First-principles data

amorphous CaMgSi2O6, reaction Si-O + NH3 → Si-NH2 + H-O of one molecule with one Si-O bond, mean over 3 typical bonds; r2SCAN+rVV10 (remark: barely checked against measurements; a learned potential made the glass; probably about 0.2 eV too low, to judge by coupled cluster on molecules; the search is unsure in glasses with a metal; includes the molecule's move from another atom, where it may react more easily); energy barrier relative to the most stable pre-reaction complex at the bond: 1.00 eV
dried amorphous SiO2, with strained, exposed Si and 1.4 free OH per nm², reaction O-H* + InMe3 → O-InMe2* + CH4 (first ligand exchange), 1.45 nm² surface cell; r2SCAN+rVV10 (remark: this method missed its lab check on barriers; may bind too strongly, as part of the slab is held; one patch of a glass that a learned potential made); ΔE‡ relative to the adsorbed reactants: 0.46 eV; overall Ea (max. rise from any state to a later state, incl. desorption): 0.46 eV